First-principles data

optB88-vdW gives wurtzite MgTe (biaxial ε<sub>∥</sub> = -1.5%, (0001) plane) an orientationally averaged effective hole mass (harmonic average) of 0.487 m_0, a strain energy of 3.212 meV per atom and a half-trace of the in-plane stress tensor (compression negative) of -1.007 GPa.
r2SCAN+rVV10 predicts that Al<sub>2</sub>NP (space group P-6m2, hexagonal) has an orientationally averaged effective hole mass (harmonic average) of 1.306 m_0.
DFT (LDA) gives cubic perovskite SrTiO<sub>3</sub> (remark: doubtful) an orientationally averaged effective hole mass (harmonic average) of 1.084 m_0.
DFT (PBEsol) predicts that Sn<sub>3</sub>N<sub>4</sub> (space group P31c, trigonal) (remark: doubtful) has an orientationally averaged effective hole mass (harmonic average) of 1.450 m_0.
DFT (r2SCAN) gives LiSbOS (space group R3m) an orientationally averaged effective hole mass (harmonic average) of 0.681 m_0.
vdW-DF-cx predicts that ordered Sn<sub>0.75</sub>Si<sub>0.25</sub>O<sub>2</sub> (space group R-3, rhombohedral) (uniaxial [11-20] strain of +3%) (remark: doubtful) has an orientationally averaged effective hole mass (harmonic average) of 2.162 m_0.
r2SCAN+D3(BJ) predicts that RuO<sub>4</sub> (space group C2/c, monoclinic) (remark: doubtful) has an orientationally averaged effective hole mass (harmonic average) of 4.441 m_0.
optB88-vdW gives Zn6SSe3Te2 (space group P3m1) an orientationally averaged effective hole mass (harmonic average) of 0.218 m_0, a VRH shear modulus G of 23.17 GPa, an isotropic Young's modulus in the Voigt–Reuss–Hill (VRH) scheme of 61.94 GPa, a C<sub>11</sub> of 101.8 GPa and a C<sub>12</sub> of 48.42 GPa.